DFT results

Q: What does HISS give for the Clᵢ–Sb_Si complex in silicon-I (overall spin moment 1 μB when the defect charge is +1, 0 μB when it is 0, metastable arrangement when it is 0) (remark: one charge is never the lowest (negative U); the pair isn't bound at some charges; such values missed their lab check)?
A: The ΔE_rel at q = +1, initial geometry q = 0 is 0.29 eV and the ΔE_rel at q = 0, initial geometry q = +1 is 0.28 eV.